DFT results

We ran DFT (r2SCAN) on Sn substituting for V in LaVO4 [P21/c] (1 in 4) and found that its cell spin magnetic moment is 1 μ_B and its maximum site-projected spin moment is 0.715 μ_B.
When the (11-20) facet of GaIn3Te4 [R-3m] (slab thickness = 10.7 Å) is calculated with DFT (r2SCAN), the average DOS within approximately ±0.2 eV of the Fermi level is 0.150 states/eV per atom.